Computed values

Calculations on a 2D slab of rhodium gallium selenide RhGaSe<sub>3</sub> with SCAN yield a computed widest gap near the Fermi level of 1.149 eV and a computed gap between filled and empty levels of 1.149 eV.
With r2SCAN, we obtain for Pt substituting for Rh (next to 6 Rh and 6 Ru) in Ru<sub>7</sub>Rh<sub>2</sub>Ni intermetallic [P3m1] (x_Pt = 16.7%) a density of states within about 0.4 eV of the Fermi level of 0.993 states/eV per atom.
With HSE06, we obtain for the (100) surface of ZrTa2N [P4/nmm] (4.9 Å film) a work function of 3.3 eV.
With PBEsol, we obtain for the (100) surface of CsRbBi2S4 [C2] (11.8 Å film) an electron affinity of 3.2 eV.
Calculations on the (11-20) surface of V<sub>2</sub>CGe [R3m] (thickness t = 7.4 Å) with PBEsol yield a magnetic moment of 0.1 μB/atom.
With MS1, we obtain for the gold silver antimonide Au<sub>4</sub>Ag<sub>7</sub>Sb [C2/m] (remark: doubtful: it includes the strain energy of another functional's geometry) a formation energy of 0.0 eV/atom.
Calculations on HgCu<sub>2</sub>GeS<sub>3</sub>Se [Cm] with PBEsol yield a lowest optical phonon at the zone centre (negative if imaginary) of 39.89 cm⁻¹.
Calculations on Fe substituting for Al in aluminium arsenide (1 in every 27 substituted) with DD-RSH-CAM yield a net spin moment of the cell of 5 μB and a largest spin moment on one atom of 4.063 μB.
Calculations on a 2D slab of Th<sub>2</sub>S<sub>2</sub>SeH<sub>2</sub> [R-3m] (1 monolayer) with r2SCAN+D3(BJ) yield a cleavage energy of 0.3 J/m2.
Calculations on the (110) surface of GaInNAs [Pmc2<sub>1</sub>] (thickness t = 9.9 Å) with LDA yield an ionization potential of 5.3 eV.
Calculations on Zn substituting for Ni (site 3 of 4) in Fe<sub>3</sub>Co<sub>2</sub>Ni<sub>7</sub> intermetallic [Pm] (1 in every 14 substituted) with PBEsol yield a density of states within about 0.4 eV of the Fermi level of 0.825 states/eV per atom, a spin polarisation near the Fermi level of -47.28 %, a net spin moment of the cell of 29.92 μB and a largest spin moment on one atom of 2.783 μB.
With MS-PBEl, we obtain for Si substituting for Ge in lanthanum germanide La<sub>4</sub>Ge<sub>3</sub> [I-43d] (1 in every 12 substituted) a density of states within about 0.4 eV of the Fermi level of 0.482 states/eV per atom.
With LDA, we obtain for a neutral vacancy on the Mo sublattice (site 1 of 3) in Mo<sub>7</sub>Cr intermetallic [R-3m] (Cr-rich case, periodic cell with 32 atoms) (remark: doubtful: it includes the strain energy of another functional's geometry) a formation energy of 3.3 eV.
With PBEsol, we obtain for a (100) film of CaCu9Cd2 (about 8 Å thick, with Hg for the outermost Cd) a density of states within about 0.2 eV of the Fermi level of 0.376 states/eV per atom.
With MGGAC, we obtain for the (001) surface of aluminum vanadium oxide Al<sub>2</sub>V<sub>2</sub>O<sub>7</sub> [C2/c] (thickness t = 14.5 Å) an electron affinity of 5.1 eV.
With r2SCAN, we obtain for In<sub>3</sub>Al<sub>3</sub>P<sub>2</sub>As<sub>3</sub>Sb [Pmm2] a longitudinal speed of sound in a polycrystal of 5.044 km/s, a transverse speed of sound in a polycrystal of 2.827 km/s and an elastic Debye temperature of 317.9 K.